First-principles data

Q: What does HSE06 ΔSCF on r2SCAN geometries give for an In atom (with a share of the trapped electrons; neighbours O at 2.15, 2.17, 2.19 and 2.58 Å; nearest metal Ga at 2.65 Å; 1.97 Å from the defect) at an O vacancy holding one H (charge -1; as H on metal; the missing O was bonded to 2 In and 1 Ga; nearest metals Ga at 1.9 Å, In at 2.0 Å, In at 2.2 Å, Zn at 3.3 Å and Zn at 3.4 Å) in a-InGaZnO4 at a low density of 4.75 g/cm³ (remark: not checked against measurements; a learned potential made the glass; the structure isn't a minimum in HSE06; metals trap two of the electrons, and in HSE06 such forms are almost never as stable as charge +1; without the cell's charged background, about 0.2 eV higher per unit of positive charge)?
A: The core-level In 3d binding-energy shift (relative to its element's mean in the defect-free film) is 0.09 eV.

Q: What does PBE0-D3(BJ) give for gaseous ZnMe(NCO)?
A: The Zn-C distance (centre to ligand) is 1.900 Å, the Zn-N distance (centre to ligand) is 1.793 Å, the intrinsic atomic orbital charge on the central Zn is 1.29 e and the Bader charge on the central Zn is 1.00 e.

Task: estimate the RPBE on rescaled PBEsol geometries result for a foreign Ru atom on the (110) crystal face of cubic Mo in Im-3m (unreconstructed vicinal (5 4 -1) surface, steps along [1-11], terrace width 11.5 Å, one Ru per 8.1 Å of step length, Ru adatom attached to the step).
Answer: magnetic moment of Ru 0.0 μB

Task: estimate the ωB97M-V//ωB97X-D3(BJ) result for the gas-phase dissociation MoH(CO)⁻ → MoH⁻ + CO (remark: not checked against measurements; a ground state's spin is unsure).
Answer: dissociation energy at 0 K 1.23 eV

Task: estimate the harmonic transition-state theory on r2SCAN+rVV10//rev-vdW-DF2 result for the reaction Ti(CH3)Cl* → TiCl* + CH3* on Al-terminated Al3Ti(110) (remark: the same calculation in rev-vdW-DF2 missed its lab check on barriers).
Answer: log10 of the forward rate constant in s⁻¹ (200 °C) 5.0, log10 of the forward rate constant in s⁻¹ (300 °C) 6.6, log10 of the forward rate constant in s⁻¹ (400 °C) 7.6 and log10 of the backward rate constant in s⁻¹ (300 °C, per site at unit coverages) 8.9

Task: estimate the ωB97X-D3(BJ) result for gaseous SnCp2⁻ (doublet, rearranged, anion of: bis(cyclopentadienyl)tin).
Answer: zero-point energy 4.471 eV

Q: What does r2SCAN+rVV10 give for the reaction Si-N + HF → Si-F + H-N of one molecule with one Si-N bond in amorphous SiOCN with 11% H (modelled as Si40O40N18C10H14) (at one 1.73 Å bond picked for a low transition state, with the attacked Si bonded to 3 O and 1 N, and the leaving N to 1 H and 2 Si at angles of 116° and 116° to the bond) (remark: this method missed its lab check on reaction energies; the glass is a bond-switching model)?
A: The reaction energy (from the free gas and the empty glass, negative if favourable) is -0.61 eV.

Task: estimate the PBE0-D3(BJ)//ωB97X-D3(BJ) result for the gas-phase dissociation ZrCl3(acac) → ZrCl3 + acac (acac: acetylacetonato) (remark: not checked against measurements).
Answer: bond dissociation energy at 0 K 5.07 eV